Simulation summary

[DFT (r2SCAN)] GeSiO4 in P21 (remark: doubtful: it includes the strain energy of another functional's geometry): E_form = -2.38 eV atom⁻¹
[DFT (PBEsol)] Zn2InAlO5 in P63/mmc: E_form = -1.95 eV atom⁻¹
[DFT (PBE)] BiNbC2 in P63mc (remark: doubtful: it includes the strain energy of another functional's geometry): E_form = 0.77 eV atom⁻¹
[MACE-MPA-0 (machine-learned potential)] K2Na2OBr2 in I4/mmm (remark: doubtful: it includes the strain energy of another functional's geometry): E_form = -1.50 eV atom⁻¹
[DFT-LDA] MgPbSSe in P3m1: E_form = -0.82 eV atom⁻¹
[PET-OMat-S (machine-learned potential)] Fe6PtPd in P4/mmm: E_form = -0.01 eV atom⁻¹
[DFT (PBE)] PtCu5 in C2/m: E_form = -0.08 eV atom⁻¹
[DFT (PBEsol)] Ga2ScAlO6 in R3, R3 order with 12% unlike pairs: E_form = -2.62 eV atom⁻¹
[DFT (PBEsol)] In10GaGe in C2 (remark: doubtful: it includes the strain energy of another functional's geometry): E_form = 0.07 eV atom⁻¹
[DFT (PBE)] CeTi2Ge2Sb in P4mm: E_form = -0.43 eV atom⁻¹
[DFT (PBEsol)] CdZnO2 in P3m1: E_form = -1.21 eV atom⁻¹
[DFT (PBEsol)] InAlBN3 in P3m1: E_form = -0.42 eV atom⁻¹
[BLYP] PdAg4Cd2Au in R-3m: E_form = -0.09 eV atom⁻¹
[DFT (PBEsol)] cubic zirconium oxide: E_form = -3.52 eV atom⁻¹; vs experiment: ZrO2 (phase not stated): formation enthalpy -1100.6 kJ/mol (298 K)
[PBE+D3(BJ)] In3As2Sb in P3m1: E_form = -0.12 eV atom⁻¹
[SevenNet-l3i5 (machine-learned potential)] Re3C in Cmcm: E_form = 0.10 eV atom⁻¹